Simulation summary

1. adsorbate-free Re(0001) surface, ordered monolayer of the thiol C8H18S (R-SH → RS* + ½ H2, R = octyl), coverage 5.08 molecules nm⁻², 1 per surface cell: rev-vdW-DF2 number of gauche bonds in the tails 0 per cell, mean number of bonds to the surface 3 per molecule, mean bond length from the molecule's S to the surface's Re 2.60 Å
2. adsorbate-free W(110) surface, ordered monolayer of the carboxylic acid C12H22O2 (R-COOH → RCOO* + ½ H2, R = undec-10-enyl), coverage 4.04 molecules nm⁻², 2 per surface cell: rev-vdW-DF2 (remark: a carboxylate has bent over, and binds through its carbon too) number of gauche bonds in the tails 0 per cell, mean number of bonds to the surface 4 per molecule, mean bond length from the molecule's O to the surface's W 2.15 Å, mean bond length from the molecule's C to the surface's W 2.45 Å
3. adsorbate-free Ag(111) surface, ordered monolayer of the amine C18H39N (R-NH2 → RNH2*, R = octadecyl), coverage 4.63 molecules nm⁻², 1 per surface cell: rev-vdW-DF2 number of gauche bonds in the tails 0 per cell, mean number of bonds to the surface 1 per molecule, bond length from the molecule's N to the surface's Ag 2.51 Å
4. fully OH-capped 4H-SiC(0001) surface, one OH per topmost Si, ordered monolayer of the silanetriol C12H25F3O3Si (O-H* + R-Si(OH)3 → O-Si(OH)2R* + H2O, R = 12,12,12-trifluorododecyl), coverage 4.07 molecules nm⁻², 1 per surface cell: rev-vdW-DF2 (remark: on the hexagonally stacked one of this polytype's two terraces; the silanes aren't cross-linked) number of gauche bonds in the tails 0 per cell, mean number of bonds to the surface 1 per molecule, bond length from the molecule's Si to the surface's O 1.65 Å